Compound, Method, Remark, Activation energy for migration of the W–vacancy pair on Ru sites along [1-100] [eV], Activation energy for migration of the W–vacancy pair on Ru sites along [11-2-3] [eV]
diffusion of W along the (11-22)[1-100] symmetric tilt GB in hcp Ru, PBEsol, the same calculation in r2SCAN missed its lab check, 2.12, 1.43